First-principles data

## amorphous SiO2 surface with an OH density of 4.1 nm⁻², reaction O-H* + Si(nPr)Cl3 → O-Si(nPr)Cl2* + HCl (Si(nPr)Cl3 = trichloro(propyl)silane), 1.45 nm² cell
r2SCAN+rVV10 results
remark: one patch of a glass that a learned potential made; the slab has a lower form
d(Si–O) of the new bond in the product: 1.62 Å